| Compound | Symmetry | Case | Functional | Result |
|---|---|---|---|---|
| SrCu3O4 | Pm-3n | neutral O vacancy, 32-atom cell, from the pure elements | GGA-PBEsol | formation energy 1.91 eV |
| S3 Sc4 Si1 | I4/mmm | Te atom occupying a S lattice site (TeS) (site 1 of 2), sublattice concentration 1/12 | r2SCAN+SOC | density of states within about 0.4 eV of the Fermi level 0.375 states/eV per atom |
| Ba2 O6 Ti1 Zr1 | Fm-3m | Sb atom occupying a Ti lattice site (SbTi), sublattice concentration 1/4 | r2SCAN+rVV10 | substitution energy 6.41 eV |
| Pb4 S3 Se1 | P-1 | - | GGA-PBEsol | calculated gap between filled and empty levels 0.188 eV |
| Au1 N1 Pt1 Sr2 | P4/mmm | - | r2SCAN meta-GGA | density of states within about 0.4 eV of the Fermi level 0.425 states/eV per atom |
| Al3 As5 B1 In1 | R3m | - | HISS | calculated band gap 0.52 eV |
| Pb4 Se2 Sn3 Te5 | Cm | Sb atom occupying a Pb lattice site (SbPb) (site 4 of 4), sublattice concentration 1/12 | vdW-DF3-opt1 | substitution energy 1.17 eV |
| C2 Nb2 Ti1(110) slab | C2/c | 13.3 Å thick layer | GGA-PBEsol | surface energy 3.42 J/m2 |